| Formula | Case | Theory | Remark | Result |
|---|---|---|---|---|
| the gas-phase reaction Ru(C2H5)Cp(CO)2 + Si(O)(OSiH3)3 → Ru(CH3CH)Cp(CO)2 + Si(OH)(OSiH3)3 | second reactant: a molecular model of a non-bridging oxygen, which is an Si-O radical; surface modeled: silica | PBE0-D3(BJ)//ωB97X-D3(BJ) | not checked against measurements | molar reaction enthalpy ΔrH at T = 298 K -105.8 kJ mol⁻¹ |
| low-density amorphous InGaZnO4 (5.53 g/cm³) | Ga atom (bonded to 5 O; 2.97 Å from the defect) at an O vacancy holding one H (charge -1; as H on metal; the missing O was bonded to 3 In and 1 Ga; nearest metals Ga at 1.9 Å, In at 2.6 Å, In at 2.7 Å, In at 3.1 Å and Ga at 3.2 Å) | HSE06 on r2SCAN geometries | such values missed their lab check; a learned potential made the glass; metals trap two of the electrons, and in HSE06 such forms are almost never as stable as charge +1; includes a lasting rearrangement of the glass | gallium-71 quadrupolar coupling C_Q 24.9 MHz |
| α-cristobalite SiO2(101) (4.9 single silanols per nm²) with adsorbed SbCl3 | molecular adsorption, coverage 0.61 nm⁻² | r2SCAN+rVV10 | - | net Bader charge of the adsorbate 0.00 e; VL shift upon adsorption 0.46 eV |
| reaction Ru(Me-amd)(CO)2* → Ru(CO)2* + Me-amd* on Ru(0001) | Me-amd: N,N'-dimethylacetamidinate | rev-vdW-DF2 | this method missed its lab check; DFT didn't follow the whole path | activation energy from the adsorbed reactant 1.16 eV |